Calculated properties

Task: estimate the MACE-MPA-0 (machine-learned potential) result for orthorhombic Ti3WN2 (space group No. 74).
Answer: ΔEf -1.1 eV/atom